Calculated properties

LAK on r2SCAN geometries run on amorphous mixed oxide of indium, gallium and zinc in the atomic proportions 3:2:1, O atom (bonded to 1 In and 2 Ga; 2.62 Å from the defect) at an O vacancy holding one H (charge +1; as H on metal; the missing O was bonded to 2 In and 2 Ga; nearest metals In at 2.0 Å, Ga at 2.3 Å, In at 2.3 Å, Ga at 2.4 Å and In at 2.9 Å) (remark: such values missed their lab check; a learned potential made the glass) finished: ¹⁷O C_Q = 3.62 MHz
HSE06 on r2SCAN geometries run on underdense amorphous InGaZnO4 of density 5.53 g/cm³, O atom (bonded to 1 In, 1 Ga and 1 Zn; 2.55 Å from the defect) at an O vacancy (charge +2; the missing O was bonded to 2 Ga and 1 Zn; nearest metals Ga at 1.8 Å, Zn at 2.0 Å, Ga at 2.1 Å, Ga at 3.3 Å and Ga at 3.7 Å) (remark: such values missed their lab check; a learned potential made the glass) finished: ¹⁷O C_Q = 4.97 MHz
r2SCAN with semicore states run on amorphous In-Zn oxide (In:Zn = 1:1), O atom (bonded to 2 In and 2 Zn at 2.01 to 2.26 Å), defect-free, quenched sample 2 (remark: such values missed their lab check; a learned potential made the glass) finished: ¹⁷O C_Q = 3.39 MHz
LAK on r2SCAN geometries run on amorphous In-Ga-Zn oxide (In:Ga:Zn = 4:1:1), O atom (bonded to 2 In and 1 Ga; 3.84 Å from the defect) at interstitial H (charge -1; as H on metal; nearest metals In at 1.8 Å, In at 2.0 Å, In at 2.9 Å, In at 3.0 Å and Ga at 3.0 Å) (remark: such values missed their lab check; a learned potential made the glass; usually not the lowest form at this charge) finished: ¹⁷O C_Q = 4.88 MHz
r²SCAN run on amorphous In-Ga-Zn oxide (In:Ga:Zn = 10:1:1), O atom (bonded to 3 In and 1 Zn; 3.87 Å from the defect) at interstitial H (charge -1; as H on metal; nearest metals In at 1.8 Å, In at 2.1 Å, Ga at 2.9 Å, In at 3.6 Å and In at 3.7 Å) (remark: such values missed their lab check; a learned potential made the glass; usually not the lowest form at this charge) finished: ¹⁷O C_Q = 1.94 MHz, electric field gradient asymmetry parameter = 0.85
HSE06 on r2SCAN geometries run on amorphous In-Ga-Zn oxide (In:Ga:Zn = 4:2:3), O atom (bonded to 2 In, 1 Ga and 1 Zn; 3.99 Å from the defect) at an O vacancy holding one H (charge -1; as H on metal; the missing O was bonded to 2 In and 1 Zn; nearest metals In at 1.7 Å, In at 2.1 Å, Zn at 2.1 Å, In at 3.4 Å and In at 3.5 Å) (remark: such values missed their lab check; a learned potential made the glass; metals trap two of the electrons, and in HSE06 such forms are almost never as stable as charge +1; the sign means little, as η is near 1) finished: ¹⁷O C_Q = 1.88 MHz